Relaxed structures from a DFT study of Al(CH3CH(CH2)CH3)2I adsorbed on Al/Cu-terminated θ-CuAl2(101)

They can include metastable forms and reference structures, such as a clean host or a free molecule. Learned potentials proposed many of the starting structures, and made any amorphous part.

A slab (Al65C8Cu32H18I), relaxed in rev-vdW-DF2 with the first 40 atoms held:
124
Lattice="14.366 0 0 -5.9777 13.0633 0 0 0 25" pbc="T T F"
Al 4.841 0.175 6
Al 9.481 1.808 6
Al -0.245 3.441 6
Al 4.395 5.074 6
Al 9.035 6.707 6
Al -0.691 8.339 6
Al 3.949 9.972 6
Al 8.589 11.605 6
Cu 0.677 1.055 6.348
Cu 5.317 2.688 6.348
Cu 9.958 4.321 6.348
Cu 0.232 5.954 6.348
Cu 4.872 7.587 6.348
Cu 9.512 9.22 6.348
Cu -0.214 10.852 6.348
Cu 4.426 12.485 6.348
Al 12.49 0.901 6.696
Al 2.764 2.534 6.696
Al 7.404 4.167 6.696
Al -2.322 5.8 6.696
Al 2.318 7.433 6.696
Al 6.958 9.066 6.696
Al -2.768 10.699 6.696
Al 1.872 12.332 6.696
Al 7.045 1.556 7.896
Al 11.685 3.189 7.896
Al 1.959 4.822 7.896
Al 6.599 6.455 7.896
Al -3.127 8.088 7.896
Al 1.513 9.721 7.896
Al 6.153 11.353 7.896
Al -3.573 12.986 7.896
Cu 4.492 1.402 8.244
Cu 9.132 3.035 8.244
Cu -0.594 4.668 8.244
Cu 4.046 6.301 8.244
Cu 8.686 7.934 8.244
Cu -1.04 9.567 8.244
Cu 3.6 11.2 8.244
Cu 8.24 12.833 8.244
Al 10.014 0.649 8.589
Al 0.304 2.273 8.585
Al 4.933 3.899 8.592
Al 9.608 5.556 8.568
Al -0.144 7.176 8.588
Al 4.501 8.805 8.598
Al 9.15 10.443 8.582
Al -0.57 12.073 8.601
Al 7.382 4.173 9.678
Al 12.466 0.845 9.759
Al 2.73 2.471 9.764
Al -2.336 5.748 9.765
Al 2.293 7.378 9.765
Al 6.951 9.026 9.757
Al -2.785 10.645 9.766
Al 1.859 12.276 9.801
Cu 3.175 4.992 10.145
Cu 7.833 6.645 10.129
Cu -1.902 8.256 10.15
Cu 2.737 9.884 10.144
Cu 7.387 11.521 10.147
Cu 3.635 0.093 10.151
Cu 8.267 1.744 10.2
Cu -1.453 3.356 10.15
Al 5.734 1.497 10.514
Al 10.362 3.151 10.518
Al 0.627 4.781 10.511
Al 5.26 6.441 10.473
Al 9.911 8.064 10.515
Al 0.195 9.663 10.494
Al 4.84 11.287 10.503
Al -4.897 12.955 10.511
Al 10.017 0.563 11.578
Al 4.878 3.846 11.589
Al 9.524 5.476 11.604
Al -0.656 11.978 11.621
Al 0.241 2.211 11.658
Al -0.223 7.099 11.66
Al 4.406 8.75 11.67
Al 9.068 10.378 11.667
Cu 12.09 1.971 12.038
Cu 2.351 3.603 12.034
Cu 6.975 5.304 11.99
Cu -2.747 6.873 12.036
Cu 1.889 8.475 12.042
Cu 6.541 10.139 12.036
Cu -3.19 11.773 12.038
Cu 7.452 0.29 12.088
Al 7.486 2.989 12.228
Al 6.912 7.748 12.324
Al 2.756 1.212 12.363
Al 12.038 4.479 12.357
Al 2.295 6.094 12.357
Al -2.769 9.383 12.351
Al 1.831 10.933 12.372
Al 6.529 12.64 12.355
H 9.314 7.351 14.244
Al 6.85 5.548 14.392
I 7.484 1.658 14.51
H 4.47 4.623 14.713
H 4.513 6.378 14.777
H 9.252 4.939 15.062
C 5.024 5.471 15.165
C 9.183 7.102 15.322
C 8.542 5.706 15.423
H 11.247 6.407 15.485
H 7.281 8.195 15.459
H 8.708 9.178 15.838
H -3.328 8.136 15.858
C 8.277 8.17 15.939
C 10.575 7.14 15.959
H 8.354 5.47 16.489
H 2.784 4.872 16.709
C 4.894 5.407 16.695
H 4.812 3.237 16.803
H 3.08 6.625 16.78
H 6.455 3.892 16.968
H 10.514 6.899 17.033
H 8.121 7.97 17.012
C 3.444 5.648 17.132
H 5.516 6.209 17.138
C 5.4 4.066 17.231
H 3.342 5.619 18.229
H 5.313 4.012 18.327

A slab (Al65C8Cu32H18I), relaxed in rev-vdW-DF2 with the first 40 atoms held:
124
Lattice="14.366 0 0 -5.9777 13.0633 0 0 0 25" pbc="T T F"
Al 4.841 0.175 6
Al 9.481 1.808 6
Al -0.245 3.441 6
Al 4.395 5.074 6
Al 9.035 6.707 6
Al -0.691 8.339 6
Al 3.949 9.972 6
Al 8.589 11.605 6
Cu 0.677 1.055 6.348
Cu 5.317 2.688 6.348
Cu 9.958 4.321 6.348
Cu 0.232 5.954 6.348
Cu 4.872 7.587 6.348
Cu 9.512 9.22 6.348
Cu -0.214 10.852 6.348
Cu 4.426 12.485 6.348
Al 12.49 0.901 6.696
Al 2.764 2.534 6.696
Al 7.404 4.167 6.696
Al -2.322 5.8 6.696
Al 2.318 7.433 6.696
Al 6.958 9.066 6.696
Al -2.768 10.699 6.696
Al 1.872 12.332 6.696
Al 7.045 1.556 7.896
Al 11.685 3.189 7.896
Al 1.959 4.822 7.896
Al 6.599 6.455 7.896
Al -3.127 8.088 7.896
Al 1.513 9.721 7.896
Al 6.153 11.353 7.896
Al -3.573 12.986 7.896
Cu 4.492 1.402 8.244
Cu 9.132 3.035 8.244
Cu -0.594 4.668 8.244
Cu 4.046 6.301 8.244
Cu 8.686 7.934 8.244
Cu -1.04 9.567 8.244
Cu 3.6 11.2 8.244
Cu 8.24 12.833 8.244
Al 10.022 0.636 8.598
Al 0.327 2.288 8.58
Al 4.938 3.902 8.588
Al 9.587 5.54 8.59
Al -0.139 7.176 8.579
Al 4.505 8.813 8.586
Al 9.129 10.449 8.592
Al -0.583 12.075 8.585
Al 12.466 0.908 9.672
Al 7.383 4.095 9.75
Al 6.943 9.027 9.749
Al -2.79 10.661 9.748
Al 2.745 2.483 9.769
Al -2.335 5.756 9.762
Al 2.289 7.374 9.763
Al 1.843 12.272 9.766
Cu 3.636 0.097 10.149
Cu 8.277 1.718 10.149
Cu -1.442 3.374 10.139
Cu 7.831 6.612 10.134
Cu -1.899 8.262 10.141
Cu 2.73 9.891 10.141
Cu 3.176 4.983 10.152
Cu 7.372 11.542 10.201
Al 5.73 1.506 10.505
Al 10.361 3.176 10.491
Al 0.63 4.788 10.51
Al 5.264 6.358 10.493
Al 9.913 8.046 10.515
Al 0.184 9.691 10.511
Al 4.827 11.318 10.519
Al -4.899 12.986 10.511
Al 9.985 0.593 11.644
Al 4.401 8.715 11.58
Al 9.136 10.395 11.569
Al 0.209 2.212 11.689
Al 4.859 3.807 11.658
Al 9.516 5.481 11.655
Al -0.22 7.111 11.66
Al -0.651 12.01 11.66
Cu 7.445 0.327 12.036
Cu 12.046 2.043 12.009
Cu 2.327 3.609 12.045
Cu 6.984 5.178 12.009
Cu -2.743 6.89 12.031
Cu 1.887 8.502 12.036
Cu -3.171 11.791 12.037
Cu 6.551 10.098 12.073
Al 6.917 7.668 12.196
Al 6.64 12.798 12.228
Al -2.722 9.404 12.334
Al 2.767 1.226 12.359
Al 7.405 2.813 12.359
Al 12.06 4.512 12.356
Al 2.287 6.109 12.358
Al 1.869 11.001 12.364
H 4.795 6.454 14.262
H 9.49 8.505 14.379
Al 6.957 8.732 14.642
I 6.367 11.517 14.657
H 4.45 8.77 15.162
H 6.956 5.871 15.331
C 8.839 8.593 15.271
C 4.906 6.652 15.351
C 5.278 8.134 15.526
H 2.763 6.979 15.627
H -2.891 9.404 15.59
H 9.32 10.651 15.713
H 5.726 4.666 15.76
H 3.27 5.282 15.843
H 8.899 7.603 15.771
C 6.006 5.725 15.873
C 3.564 6.33 16.016
C 9.398 9.668 16.217
C -3.486 9.421 16.517
H 5.379 8.357 16.608
H 6.195 5.914 16.943
H -3.348 8.449 17.019
H 3.625 6.49 17.105
H -3.071 10.204 17.171
H 7.532 9.972 17.334
C 8.593 9.736 17.517
H 8.632 8.768 18.044
H 8.99 10.505 18.197

A slab (Al65C8Cu32H18I), relaxed in rev-vdW-DF2 with the first 40 atoms held:
124
Lattice="14.366 0 0 -5.9777 13.0633 0 0 0 25" pbc="T T F"
Al 4.841 0.175 6
Al 9.481 1.808 6
Al -0.245 3.441 6
Al 4.395 5.074 6
Al 9.035 6.707 6
Al -0.691 8.339 6
Al 3.949 9.972 6
Al 8.589 11.605 6
Cu 0.677 1.055 6.348
Cu 5.317 2.688 6.348
Cu 9.958 4.321 6.348
Cu 0.232 5.954 6.348
Cu 4.872 7.587 6.348
Cu 9.512 9.22 6.348
Cu -0.214 10.852 6.348
Cu 4.426 12.485 6.348
Al 12.49 0.901 6.696
Al 2.764 2.534 6.696
Al 7.404 4.167 6.696
Al -2.322 5.8 6.696
Al 2.318 7.433 6.696
Al 6.958 9.066 6.696
Al -2.768 10.699 6.696
Al 1.872 12.332 6.696
Al 7.045 1.556 7.896
Al 11.685 3.189 7.896
Al 1.959 4.822 7.896
Al 6.599 6.455 7.896
Al -3.127 8.088 7.896
Al 1.513 9.721 7.896
Al 6.153 11.353 7.896
Al -3.573 12.986 7.896
Cu 4.492 1.402 8.244
Cu 9.132 3.035 8.244
Cu -0.594 4.668 8.244
Cu 4.046 6.301 8.244
Cu 8.686 7.934 8.244
Cu -1.04 9.567 8.244
Cu 3.6 11.2 8.244
Cu 8.24 12.833 8.244
Al 10.035 0.645 8.586
Al 0.315 2.269 8.611
Al 4.953 3.91 8.586
Al 9.591 5.547 8.591
Al -0.131 7.174 8.587
Al 4.507 8.807 8.585
Al 9.148 10.443 8.589
Al -0.585 12.078 8.588
Al 12.469 0.861 9.747
Al 1.853 12.286 9.745
Al 2.757 2.48 9.771
Al 7.388 4.122 9.759
Al -2.341 5.75 9.773
Al 2.303 7.377 9.766
Al 6.937 9.018 9.762
Al -2.797 10.67 9.784
Cu 3.191 4.993 10.147
Cu -1.89 8.263 10.146
Cu 2.747 9.889 10.142
Cu 7.385 11.533 10.144
Cu 3.643 0.102 10.17
Cu 8.28 1.731 10.152
Cu -1.442 3.363 10.155
Cu 7.829 6.63 10.152
Al 5.726 1.526 10.516
Al 10.367 3.162 10.512
Al 0.643 4.779 10.511
Al 5.273 6.436 10.51
Al 9.913 8.056 10.504
Al 0.197 9.693 10.514
Al 4.827 11.331 10.506
Al -4.877 12.97 10.528
Al 4.887 3.855 11.64
Al -0.201 7.109 11.65
Al 9.078 10.391 11.621
Al 9.971 0.583 11.664
Al 0.282 2.197 11.679
Al 9.523 5.485 11.657
Al 4.438 8.758 11.658
Al -0.643 12.013 11.654
Cu 7.443 0.348 12.033
Cu 12.084 1.987 12.032
Cu 2.358 3.587 12.021
Cu 6.988 5.252 12.035
Cu -2.738 6.889 12.042
Cu 1.912 8.505 12.031
Cu 6.547 10.153 12.029
Cu -3.176 11.808 12.09
Al 7.421 2.864 12.346
Al -2.783 9.39 12.322
Al 1.925 11.032 12.322
Al 6.528 12.663 12.316
Al 12.056 4.493 12.357
Al 2.311 6.101 12.358
Al 6.96 7.761 12.355
Al 2.966 1.226 12.471
H -0.511 9.938 14.017
H 8.319 12.922 14.047
Al -3.023 11.904 14.602
I 4.368 1.268 14.898
H 1.254 1.75 15.031
C -0.589 9.967 15.13
H -0.499 2.029 15.182
H -1.081 7.838 15.225
H 0.384 11.931 15.249
C -5.925 12.98 15.158
H 0.666 8.183 15.32
H 1.506 10.55 15.367
H 12.26 0.125 15.489
C 0.332 1.379 15.502
H -2.707 9.62 15.45
C -1.986 10.464 15.518
H 9.239 10.997 15.484
H 6.864 11.5 15.5
C -4.774 12.049 15.541
C -0.332 8.54 15.625
C 0.501 10.911 15.643
C 7.118 12.533 15.789
H 0.451 1.497 16.593
H -1.986 10.746 16.591
H -4.517 12.208 16.609
H -0.386 8.498 16.726
H 0.462 10.97 16.744
H 7.192 12.566 16.888

A slab (Al65C8Cu32H18I), relaxed in rev-vdW-DF2 with the first 40 atoms held:
124
Lattice="14.366 0 0 -5.9777 13.0633 0 0 0 25" pbc="T T F"
Al 4.841 0.175 6
Al 9.481 1.808 6
Al -0.245 3.441 6
Al 4.395 5.074 6
Al 9.035 6.707 6
Al -0.691 8.339 6
Al 3.949 9.972 6
Al 8.589 11.605 6
Cu 0.677 1.055 6.348
Cu 5.317 2.688 6.348
Cu 9.958 4.321 6.348
Cu 0.232 5.954 6.348
Cu 4.872 7.587 6.348
Cu 9.512 9.22 6.348
Cu -0.214 10.852 6.348
Cu 4.426 12.485 6.348
Al 12.49 0.901 6.696
Al 2.764 2.534 6.696
Al 7.404 4.167 6.696
Al -2.322 5.8 6.696
Al 2.318 7.433 6.696
Al 6.958 9.066 6.696
Al -2.768 10.699 6.696
Al 1.872 12.332 6.696
Al 7.045 1.556 7.896
Al 11.685 3.189 7.896
Al 1.959 4.822 7.896
Al 6.599 6.455 7.896
Al -3.127 8.088 7.896
Al 1.513 9.721 7.896
Al 6.153 11.353 7.896
Al -3.573 12.986 7.896
Cu 4.492 1.402 8.244
Cu 9.132 3.035 8.244
Cu -0.594 4.668 8.244
Cu 4.046 6.301 8.244
Cu 8.686 7.934 8.244
Cu -1.04 9.567 8.244
Cu 3.6 11.2 8.244
Cu 8.24 12.833 8.244
Al 10.035 0.642 8.589
Al 0.308 2.278 8.58
Al 4.947 3.914 8.583
Al 9.575 5.551 8.594
Al -0.137 7.176 8.584
Al 4.491 8.801 8.597
Al 9.162 10.453 8.581
Al -0.594 12.066 8.587
Al 7.385 4.13 9.739
Al -2.343 5.761 9.749
Al 6.934 9.072 9.675
Al 1.85 12.261 9.748
Al 12.478 0.858 9.763
Al 2.734 2.475 9.766
Al 2.288 7.374 9.765
Al -2.786 10.648 9.769
Cu 8.279 1.714 10.131
Cu -1.452 3.364 10.143
Cu 3.175 4.992 10.142
Cu -1.895 8.261 10.148
Cu 2.744 9.884 10.148
Cu 7.393 11.539 10.139
Cu 3.622 0.085 10.153
Cu 7.816 6.645 10.205
Al 5.71 1.46 10.492
Al 10.36 3.151 10.516
Al 0.63 4.793 10.513
Al 5.272 6.419 10.516
Al 9.915 8.087 10.509
Al 0.197 9.673 10.504
Al 4.83 11.342 10.489
Al -4.9 12.953 10.512
Al 4.848 3.816 11.577
Al 9.578 5.497 11.573
Al 4.451 8.76 11.637
Al 9.964 0.583 11.654
Al 0.228 2.212 11.66
Al -0.204 7.113 11.658
Al 9.044 10.375 11.689
Al -0.671 11.973 11.655
Cu 7.433 0.284 12.005
Cu 12.069 1.992 12.033
Cu 2.335 3.604 12.038
Cu -2.724 6.89 12.034
Cu 1.913 8.495 12.035
Cu 6.516 10.207 12.007
Cu -3.203 11.773 12.045
Cu 6.998 5.199 12.074
Al 7.369 2.778 12.184
Al 7.07 7.895 12.239
Al 12.083 4.502 12.345
Al 2.739 1.211 12.364
Al 2.314 6.104 12.363
Al -2.765 9.388 12.359
Al 1.875 10.983 12.355
Al 6.529 12.676 12.356
H 5.582 1.405 14.291
H 9.905 3.174 14.58
Al 7.477 3.911 14.609
I 6.654 6.623 14.66
H 9.822 4.916 14.833
H 4.997 3.674 15.198
C 9.382 3.955 15.168
H 7.826 1.102 15.329
C 5.694 1.619 15.376
C 5.899 3.134 15.543
H 3.535 1.699 15.702
H 0.784 12.809 15.751
H 4.235 0.071 15.891
C 6.906 0.83 15.876
C 4.413 1.144 16.068
H 11.629 2.833 16.325
H 5.998 3.37 16.623
H 11.686 4.589 16.611
C 9.676 3.755 16.665
H 7.081 1.028 16.947
C 11.186 3.652 16.911
H 9.218 2.8 16.988
H 4.479 1.303 17.157
H 9.479 5.856 17.204
H 7.973 4.928 17.403
C 9.069 4.879 17.511
H 11.41 3.474 17.974
H 9.292 4.74 18.579
